DFT results

formula & case & functional & remark & harmonic wavenumber [cm-1] \\
\hline
Q³ α-cristobalite SiO$_2$(101) surface (4.9 SiOH nm⁻²) & band of the Si-O stretch of OH bonded to Hf and Si (one mode per cell) at the reacting site after the step O-HfI3* + H2S → O-HfI2(SH)* + HI (earlier: HfI4 binds at O-H and loses I as HI), 1.6 nm² cell & rev-vdW-DF2 & such values missed their lab check in r2SCAN+rVV10; the product may have lower forms & 783 \\